ordered GaSe0.5S0.5, 2D sheet by PBE+D3 (remark: doubtful) => ionization energy 6.12 eV
Sn3SSe5, sheet, +2% biaxial strain in its plane by RPBE (remark: doubtful) => ionization energy 6.10 eV
PTeBiSe2, 2D sheet by DFT-PBE (remark: doubtful) => ionization energy 4.77 eV
MoTe2, 2D sheet, biaxial strain ε∥ = -1.2% by DFT-PBE => ionization energy 4.83 eV
WTeO, 2D sheet by DFT-PBEsol => ionization energy 3.84 eV
GeYSbTe4, 2D sheet by DFT-PBEsol (remark: doubtful) => ionization energy 6.02 eV
ordered WS1.5Se0.5, 2D sheet, -1.5% uniaxial strain along the shortest lattice vector by DFT (LDA) (remark: doubtful) => ionization energy 5.55 eV
Al6Se5S, 2D sheet by DFT-PBE => ionization energy 5.88 eV
ordered SnS1.5Se0.5, 2D sheet, +3% uniaxial strain along the shortest lattice vector by DFT-HSE06 => ionization energy 7.00 eV
GaTe, 2D sheet by PBE+D3(BJ) => ionization energy 5.32 eV
GeSb2S4, sheet by MS2 (remark: doubtful) => ionization energy 5.09 eV
CdNi2Cl6, 2D sheet, keeping the MnNi2Cl6 lattice by vdW-DF2 => ionization energy 7.28 eV
AgBiCl4, 2D sheet by DFT-PBEsol => ionization energy 6.22 eV
CrPSe4, 2D sheet, biaxial strain ε∥ = +1.5% by DFT-PBEsol => ionization energy 5.28 eV
Sc2SeTe2, 2D sheet by DFT-PBEsol => ionization energy 5.16 eV
MoWSe4, sheet by DFT (LDA) => ionization energy 5.21 eV
ordered Sn0.5Si0.5S0.5Se1.5, 2D sheet by DFT-PBEsol (remark: doubtful) => ionization energy 5.83 eV
SnSe, 2D sheet, biaxial strain ε∥ = -1% by DFT-r2SCAN (remark: doubtful: it relaxed to a cell whose proportions differ from the given one's by over 8%) => ionization energy 4.68 eV
ordered Sn0.5Ge0.5SSe, 2D sheet by DFT-PBEsol (remark: doubtful) => ionization energy 5.78 eV
ordered Sn0.75Ge0.25S0.25Se1.75, 2D sheet, biaxial strain ε∥ = +2% by HSE06+D3(BJ) (remark: doubtful) => ionization energy 6.63 eV
SnPtS2Se2, 2D sheet by PBE0@PBE (remark: doubtful) => ionization energy 6.35 eV
GaSe, 2D sheet by DFT-r2SCAN => ionization energy 6.07 eV
Bi2SSeTe, 2D sheet by PBE+D3(BJ) (remark: doubtful) => ionization energy 5.89 eV
VSeTe, 2D sheet by DFT-PBEsol => ionization energy 5.30 eV